Task: estimate the r2SCAN result for CdNiS2 in P3m1.
Answer: net magnetization 0.43 Bohr magnetons per atom